First-principles data

rev-vdW-DF2//r²SCAN+rVV10 predicts that the reaction 1/2 F2(g) → F(surface) on F adsorbed on clean Mo(110), coverage 3.6 nm⁻² (lateral cell area of 0.84 nm²) (remark: r2SCAN+rVV10 missed its lab check) has a mean reaction energy between zero coverage and this coverage of -4.08 eV and a mean energy of reaction for raising the coverage from 1.2 per nm² to this value of -4.12 eV.

DD-PBE0 on HSE06 geometries predicts that the germanium–vacancy complex (GeAl–VAl) in α-Al2O3 (R-3c) (charge state 0, total spin 1, approximate point group C1) (remark: the ground state is unsure) has a combined contribution of all aluminum atoms to the net spin magnetisation of -0.03 electrons, a combined contribution of all germanium atoms to the net spin magnetisation of 0.00 electrons and a combined contribution of all oxygen atoms to the net spin magnetisation of 2.03 electrons.